Simulation summary

| Crystal | Symmetry | System | Theory | Remark | Result |
|---|---|---|---|---|---|
| TiTaWRh | F-43m | - | DFT (r2SCAN) | - | electron-phonon coupling constant λ 0.151; electrons' mean free path at 300 K 18.70 nm |
| tetragonal ordered Mg₀.₅Zn₀.₅SiP₂ | I4̄ | - | DFT (r2SCAN) | - | hole mass (harmonic mean over directions) 0.331 m_e |
| Ga2PSb | Cm | on the lattice of Ga2AsSb | PET-OMAD-S (machine-learned potential) | without LO-TO splitting | highest zone-center phonon frequency 316 cm⁻¹ |
| rhombohedral CaReF₆ | R3̄ | under biaxial strain of -1% in the (112̄0) plane | PET-OMat-S (machine-learned potential) | - | lowest optical phonon at the zone centre (negative if imaginary) 17.97 cm⁻¹ |
| tetragonal SrHfIr₂Al | I4̄m2 | - | DFT (r2SCAN) | - | resistivity at 300 K 24.8 μΩ cm |
| Cs3AgTe | P63/m | -1.5% uniaxial strain along [0001] | WC | - | lowest optical phonon at the zone centre (negative if imaginary) 18.73 cm⁻¹ |
| cubic ZrMoZn₄ | F4̄3m | - | rMS-RPBEl | - | volume 15.0 Å³ per atom |
| orthorhombic NiAu₂CuSn₂ | Immm | [001] axis strained uniaxially by +1.5% | hybrid DFT (HSE06) | without LO-TO splitting | highest zone-center phonon frequency 184 cm⁻¹ |